Calculated properties

RPBE//r²SCAN+rVV10 run on OH-terminated α-quartz SiO2(0001) (geminal silanols, 9.7 OH/nm²), etch step (*O)Si(OH)3 + H2O(g) + H2O(g) → *OH + H2O(g) + Si(OH)4(g) (H2O breaking the last Si-O back bond, with a second H2O as the proton's relay; once the site has reacted with 1 H2O), simulation cell of 1.44 nm² (remark: not checked against measurements; a better way to the gas may need less) finished: E(both gaseous products desorbed) − E(both adsorbed) = 0.72 eV